When an intermediate of the gas-phase reaction CoCp(CO) + Si(OH)3(Si(OH)3) → Co(Si(OH)3)2Cp(CO) (triplet, with both the old and the new bonds; second reactant: a molecular model of an oxygen vacancy, which is an Si-Si bond; surface modeled: silica) is calculated with PBE0-D3(BJ)//ωB97X-D3(BJ) (remark: not checked against measurements), the enthalpy at 298 K relative to the separated reactants is -21.5 kJ/mol. When an intermediate of the gas-phase ligand exchange Ru(Me-amd)2(CO)2 + AlCl3 → Ru(Me-amd)Cl(CO)2 + Al(Me-amd)Cl2 (singlet, with both the old and the new bonds; Me-amd: N,N'-dimethylacetamidinate) is calculated with r2SCAN-D4//ωB97X-D3(BJ) (remark: not checked against measurements), the enthalpy at 298 K relative to the separated reactants is -178.8 kJ/mol. We ran PW6B95-D3(BJ)//ωB97X-D3(BJ) on the reactant complex of the gas-phase ligand exchange Ti(N(CH3)2)3Cp + AlH3 → TiH(N(CH3)2)3 + AlH2Cp (singlet state) (remark: not checked against measurements) and found that its enthalpy at 298 K relative to the separated reactants is -130.1 kJ/mol. We ran PBE0-D3(BJ)//ωB97X-D3(BJ) (ωB97X-V for some structures) on the precursor complex in the gas-phase ligand metathesis of WH₃(O)F with AlH₃ giving WH₄(O) and AlH₂F (singlet state) (remark: not checked against measurements) and found that its enthalpy at 298 K relative to the separated reactants is -134.2 kJ/mol. When the reactant complex of the gas-phase abstraction Ru(CH2CHCHCH2)(PhEt) + F → Ru(cyclo[C(CHCH3)CHCHCHCHCH])(CH2CHCHCH2) + HF (doublet; PhEt: ethylbenzene) is calculated with r2SCAN-D4//ωB97X-D3(BJ) (remark: not checked against measurements), the enthalpy at 298 K relative to the separated reactants is -259.9 kJ/mol. We ran r2SCAN-D4//ωB97X-D3(BJ) on the reactant complex of the gas-phase abstraction Ni(tmeda)Cl2 + NH2 → Ni(CH3N(CH2)CH2CH2N(CH3)CH3)Cl2 + NH3 (doublet; tmeda: tetramethylethylenediamine) (remark: not checked against measurements; spin-contaminated) and found that its enthalpy at 298 K relative to the separated reactants is -108.6 kJ/mol. When the exit-channel complex of the gas-phase Ti(CH₃)Cl₃ + SiH₃ → Ti(CH₃)Cl₂ + SiH₃Cl abstraction (spin-1/2 state) is calculated with ωB97M-V//ωB97X-D3(BJ) (remark: not checked against measurements), the enthalpy at 298 K relative to the separated reactants is -113.3 kJ/mol. We ran PBE0-D3(BJ)//ωB97X-D3(BJ) on the reactant complex of the gas-phase oxidative addition IrCp + HCl → IrHCpCl (triplet electronic state) (remark: not checked against measurements; strong spin-orbit coupling is left out) and found that its enthalpy at 298 K relative to the separated reactants is -92.1 kJ/mol.